1. AlN, Mn_Al defect, charge -1, 5 unpaired electrons, no free-carrier scattering, 1e20 defects/cm³, averaged over directions: HSE06 (partly with r²SCAN force constants) + T-matrix and Boltzmann transport (remark: the same calculation in r2SCAN missed its lab check on dopants that give free carriers; the defect's scattering is probably a little low; leaves out scattering by the defect's spin or reorientation) lattice thermal conductivity at 200 K 267 W/(m K), lattice thermal conductivity at 400 K 129 W/(m K), lattice thermal conductivity at 600 K 88.6 W/(m K)
2. monoclinic HfO2 (P21/c), Pd on Hf's site, charge -2: r2SCAN (remark: such values missed their lab check, which had only other elements; the frozen core may make Hf's shifts 10 to 20% too large) initial-state Hf 4f binding-energy shift from the perfect crystal (one atom 2.9 Å from the defect's centre) -0.31 eV, initial-state Hf 4f binding-energy shift from the perfect crystal (one atom 3.1 Å from the defect's centre) -0.31 eV, initial-state Hf 4f binding-energy shift from the perfect crystal (one atom 3.5 Å from the defect's centre, the lower in value of 2 sorts there) -0.59 eV, initial-state Hf 4f binding-energy shift from the perfect crystal (one atom 3.5 Å from the defect's centre, the higher in value of 2 sorts there) -0.36 eV, initial-state Hf 4f binding-energy shift from the perfect crystal (one atom 3.6 Å from the defect's centre, the lower in value of 2 sorts there) -0.52 eV, initial-state Hf 4f binding-energy shift from the perfect crystal (one atom 3.6 Å from the defect's centre, the higher in value of 2 sorts there) -0.46 eV
3. RhBe (#221), r2SCAN structure: r²SCAN with spin–orbit coupling ballistic conductance per area (across the (001) plane) 1.37 ×10¹⁵ S/m², ballistic conductance per area (across the (110) plane) 1.38 ×10¹⁵ S/m², ballistic conductance per area (across the (111) plane) 1.40 ×10¹⁵ S/m²
4. α-Ti (#194), (V_Ti + W_Ti) complex, in the lowest form on its migration path: r2SCAN (remark: a rival form or path lies close; the same calculation in PBEsol missed its lab check) lowest principal value of the elastic dipole (positive if it expands the crystal) -8.3 eV, middle principal value of the elastic dipole (positive if it expands the crystal) -7.3 eV, highest principal value of the elastic dipole (positive if it expands the crystal) -4.4 eV
5. amorphous Si3N4 with 4.3 NH2 and 4.3 NH per nm², In atom (bonded to 3 C, and to N of the surface) of intact adsorbed InMe3, coverage 0.86 per nm²: r²SCAN+rVV10 (remark: one small patch, and a learned potential made the glass; the surface is metastable, as it has a lower form; at best metastable, as a reacted form is lower) shortest bond length In-C 2.19 Å, longest bond length In-C 2.20 Å, bond length In-N (to the surface) 2.38 Å, height above the adsorbate-free surface's top heavy atom 0.9 Å
6. clean (111) facet of Cu, reaction C4H4N* + H2 → pyrrole + H* at a full inhibitor layer of pyrrole (bound by pyrrole → C4H4N* + ½ H2; 4.0 per nm²), 1.48 nm² cell: r²SCAN+rVV10 H-N distance at the transition state (a bond that the reaction forms) 1.43 Å, H-H distance at the transition state (a bond that the reaction breaks) 0.93 Å, C-Cu distance at the transition state (a bond that the reaction breaks, shorter of two) 2.54 Å, C-Cu distance at the transition state (a bond that the reaction breaks, longer of two) 2.68 Å, N-Cu distance at the transition state (a bond that the reaction breaks) 3.09 Å, lower bound on the transition state's imaginary frequency 943 cm-1
7. amorphous InGaZnO4, Zn atom (bonded to 5 O; 2.76 Å from the defect) at interstitial H (charge -1; as a hydroxyl; nearest metals Ga at 2.4 Å, Ga at 2.5 Å, Zn at 2.8 Å, Ga at 2.9 Å and Ga at 3.1 Å): LAK on r²SCAN geometries (remark: such values missed their lab check; a learned potential made the glass; metals trap two of the electrons, and in HSE06 such forms are almost never as stable as charge +1) quadrupole coupling C_Q of ⁶⁷Zn 9.4 MHz
8. beta-Ga2O3 (C2/m), Be on Ga's site, on the 4i site with 4 O neighbours at a mean 1.85 Å: r²SCAN with HSE06 band edges (remark: a further charge may be stable; this method missed its lab check) highest stable charge 1 e, lowest stable charge -1 e
9. CH3–Si(111) with one CH3 on every atop site, band of the umbrella of CH3 bonded to Si (9 modes per cell), 1.2 nm² cell: rev-vdW-DF2 (remark: not checked against measurements) infrared intensity (per cell, field normal to the surface) 42 km/mol
10. HF attack on cluster-modeled low-k organosilicate (SiF3-CH3) in water with Si-C bond rupture, 2 further explicit waters, etchant at 1 mol/L, associative path: DLPNO-CCSD(T)/CBS//B3LYP-D4 plus ωB97M-V/SMD solvation (remark: this method missed its lab check; the change with temperature is unreliable) log10 of the Eyring rate per bond in s⁻¹ (80 °C, 1 mol/L of etchant) -11.3
11. SiO2 on Si(001) (model 2), Si dangling bond (backed by three Si, a model of the Pb1 centre) near the interface, 1.1 Å into the Si from interface 2, total charge 0, reaction: Si-H → H in one of that atom's back bonds: RPBE (remark: one path at one site in one model; the bonds that change differ from those named; an end point may not be fully relaxed; more than one step, with one saddle converged; the same calculation in HSE06 missed its lab check) forward barrier 1.80 eV
12. gas-phase reaction Bi(OMe)3 + H2O → Bi(OH)(OMe)2 + MeOH: ωB97M-V//PBE0-D3(BJ) (remark: not checked against measurements) reaction enthalpy at 298 K 2.7 kJ/mol, Gibbs energy of reaction at 298 K and 1 bar -7 kJ/mol, Gibbs energy of reaction at 500 K and 1 bar -13 kJ/mol, Gibbs energy of reaction at 700 K and 1 bar -19 kJ/mol
13. SnO2 (tetragonal, P42/mnm) with 2.08% H occupancy of the O site (1.1×10²¹ cm⁻³), periodic array of neutral dopants, at the undoped r2SCAN lattice, no spin-orbit coupling: r2SCAN (remark: not checked against measurements) Fermi level above the conduction band edge (undoped host with as many electrons in rigid bands) 1.293 eV, density of states at the Fermi level (undoped host with as many electrons in rigid bands) 1.8e+21 per eV per cm³
14. amorphous In-Ga-Zn oxide (In:Ga:Zn = 2:2:1), In atom (bonded to 6 O; 3.83 Å from the defect) at interstitial H (charge +1; as a hydroxyl; nearest metals Ga at 2.4 Å, In at 2.5 Å, Ga at 2.5 Å, Zn at 2.6 Å and Ga at 2.9 Å): r2SCAN (remark: such values missed their lab check, which had only other elements; a learned potential made the glass) quadrupole coupling C_Q of ¹¹⁵In 233 MHz, field-gradient asymmetry η 0.30
15. clean (100) surface of germanium with p(2×2) ordering of buckled dimers, Si atom (in C3H9Si; bonded to 3 C, and to Ge of the surface) of the adsorbed product of the step SiMe3(NMe2) → SiMe3* + NMe2*, coverage 0.78 per nm²: r²SCAN ΔSCF on r²SCAN+rVV10 geometries (remark: its lab check passed, but had no case like this; the product may have lower forms) core-level Si 2p3/2 binding energy (from the vacuum level of the adsorbate-free surface, calibrated to one measured line) 104.73 eV
16. hydrogen interstitial defect in amorphous In-Ga-Zn oxide of metal composition In:Ga:Zn = 3:2:1, charge +1, as a hydroxyl whose O is bonded to Ga at 1.86 Å, In at 2.19 Å, with the next O 1.76 Å from H: r2SCAN (remark: a learned potential made the glass; this method's wavenumbers just missed their lab check) harmonic O-H stretch wavenumber 3155 cm-1, O-H bond length 0.995 Å, Bader charge of H 0.64 e
17. amorphous SiBCN with 8% H (modelled as Si28B24N54C8H10), reaction B-C + NH3 → B-NH2 + H-C of one molecule with one B-C bond, at one 1.64 Å bond picked for a low transition state and for a low product, with the attacked B bonded to 1 N and 2 C, and the leaving C to 2 B and 2 Si at angles of 91°, 117° and 121° to the bond: r²SCAN+rVV10 (remark: the glass is a bond-switching model; this glass's gap and easiest reactions may be those of defects) zero-point correction to the energy of the molecule beside the bond before it reacts (relative to the free gas and the empty glass) 0.18 eV, zero-point correction to the transition-state energy (relative to the free gas and the empty glass) 0.05 eV, zero-point correction to the reaction energy (from the free gas and the empty glass) 0.15 eV
18. amorphous In-Ga-Zn-O (In:Ga:Zn = 3:1:1), O atom (bonded to 2 In and 1 Ga; 2.65 Å from the defect) at interstitial H (charge -1; as H on metal; nearest metals Ga at 1.7 Å, In at 1.8 Å, Zn at 2.7 Å, In at 3.2 Å and In at 3.3 Å): HSE06 on r²SCAN geometries (remark: such values missed their lab check; a learned potential made the glass; usually not the lowest form at this charge) quadrupole coupling C_Q of ¹⁷O 2.96 MHz
19. reaction 2 NiCp2(g) + SiH4(g) → Ni2Si(s) + 4 CpH(g): CCSD(T) with measured sublimation enthalpies and rev-vdW-DF2's formation energy of the solid reaction enthalpy at 298 K -2.16 eV
20. wurtzite GaN (P63mc), Se on N's site, charge +1, no free-carrier scattering, 1e20 defects/cm³, averaged over directions: PBEsol (partly with r²SCAN force constants) + T-matrix and Boltzmann transport (remark: the same calculation in r2SCAN missed its lab check on dopants that give free carriers; the defect's scattering is probably a little low) lattice thermal conductivity at 300 K (free paths limited by boundaries to 20 nm) 15.7 W/(m K), lattice thermal conductivity at 300 K (free paths limited by boundaries to 100 nm) 34.2 W/(m K), lattice thermal conductivity at 300 K (free paths limited by boundaries to 1000 nm) 65.1 W/(m K)
21. the gas-phase ion-pair formation e⁻ + SiOCl2 → SiCl2⁺ + O⁻ + e⁻: CCSD(T)//ωB97X-D3(BJ) (remark: not checked against measurements) thermochemical threshold energy at 0 K 13.70 eV
22. Hf0.5Zr0.5O2 with the monoclinic P21/c structure and dual cation substitution by Ga (12.5%) and Nb (12.5%), stress-free, one quasi-random Hf12Zr12Ga4Nb4O64 cell: HSE06 (remark: not checked against measurements) calculated band gap (counting any defect levels) 4.63 eV
23. GaP, Sb_P defect, neutral: r²SCAN + T-matrix (remark: not checked against measurements) resonant phonon-scattering frequency 2.2 THz
24. dissociative ionization of gas-phase IrCl3 by electron impact to give IrCl2⁺ + Cl + 2e⁻: r²SCAN-D4//ωB97X-D3(BJ) (remark: not checked against measurements) thermochemical threshold energy at 0 K 12.45 eV
25. CH2CHCCH* + O* → CHCHCCH* + OH* step on the (211) surface of Rh: RPBE//rev-vdW-DF2 (remark: not checked against measurements) reaction energy (each species adsorbed separately) -0.07 eV
26. cubic BAs (#216), H_i defect, neutral, 1 unpaired electron, 1e20 defects/cm³: PBEsol (partly with r²SCAN force constants) + T-matrix and Boltzmann transport (remark: the same calculation in r2SCAN missed its lab check; leaves out scattering by the defect's spin or reorientation; from a small supercell, whose images affect the defect strongly; rough, as an atom is too loosely held to be harmonic) reduction of the lattice thermal conductivity at 300 K 85 %, added thermal resistivity at 300 K 4.4 m K/kW
27. gaseous TiFCl3, name: trichlorofluorotitanium: CCSD(T)//ωB97X-D3(BJ) vertical ionization energy 11.95 eV
28. SiHBr3(ads) on Si-terminated WSi2(112), tetragonal phase: optB88-vdW//rev-vdW-DF2 (remark: the same calculation in rev-vdW-DF2 missed its lab check on binding energies) harmonic free energy of adsorption at 10 Pa (200 °C) 0.67 eV, harmonic free energy of adsorption at 10 Pa (300 °C) 0.92 eV, harmonic free energy of adsorption at 10 Pa (400 °C) 1.17 eV
29. bond-breaking step that turns adsorbed CH3CCC(CH3)O into adsorbed CH3CCCCH3 plus oxygen adatom on Al/Ni-terminated NiAl(110): rev-vdW-DF2 (remark: not checked against measurements) reaction energy (each species adsorbed separately) -0.28 eV
30. MgO (Fm-3m), Sn on Mg's site, charge +2: r2SCAN (remark: such values missed their lab check, which had only other elements; the frozen core may make Mg's shifts 10 to 20% too large) initial-state Mg 2p binding-energy shift from the perfect crystal (mean over 9 atoms 3.1 Å from the defect's centre) 0.89 eV
31. gaseous GeMe3(OMe), name: methoxytrimethylgermane: ωB97M-V//ωB97X-D3(BJ) (remark: not checked against measurements) vertical ionization energy 9.39 eV, adiabatic ionization energy 8.87 eV
32. a shorted capacitor of polar (Pca21) Hf0.5Zr0.5O2 (111) between Ru(0001) electrodes, 6 cation planes thick, ordered alloy, hcp Ru strained to fit the film, abrupt single-domain model, polarization counted from cubic fluorite, with 1/4 O added for each outermost cation at its top interface, polarized toward the top interface: LDA on r²SCAN+rVV10 geometries (remark: not checked against measurements) out-of-plane electric field in the film (negative if it opposes the polarization) 0.9 MV/cm